Task: estimate the r2SCAN result for cubic ZrN [Fm-3m, #225] (in shear on (111) along [11-2], other stresses relaxed).
Answer: G (small strain) 172 GPa

Q: What does r2SCAN give for hexagonal SiC [P63mc, #186] (4H polytype, in shear on (10-10) along [-12-10], other stresses relaxed)?
A: The G (small strain) is 210 GPa.